Computed values

formula; symmetry; method; remark; Ba3Sc4O9–Pb3Sc4O9 mixing energy (R-3m endmembers as reference) [meV per atom]
Ba2PbSc4O9; R-3m; GGA-PBEsol; doubtful: the cell and its end members may not have kept one structure; 26.83